DFT results

Zr on Ru's site in amorphous Ru50Ta50, mean over sites by r²SCAN (remark: this method missed its lab check; a learned potential made the glass; some hops differ from the host atom's; only 1 site gave a value; sites were chosen for an easy hop of the host's atom) => relative activation energy for vacancy hopping vs Ru (barrier difference less binding) -1.17 eV
Zn substituted at the Ru position in non-crystalline Ru₅₀Zr₅₀, site average by PBEsol on r²SCAN geometries (remark: the same calculation in r2SCAN missed its lab check; a learned potential made the glass; some hops differ from the host atom's; sites were chosen for an easy hop of the host's atom) => relative activation energy for vacancy hopping vs Ru (barrier difference less binding) 0.11 eV
Mg substituted at the Ru position in non-crystalline Ru₈₀P₂₀, site average by r²SCAN (remark: this method missed its lab check; a learned potential made the glass; other atoms move most in some hops; some hops end in hardly any well; only 2 sites gave a value; sites were chosen for an easy hop of the host's atom) => relative activation energy for vacancy hopping vs Ru (barrier difference less binding) -0.99 eV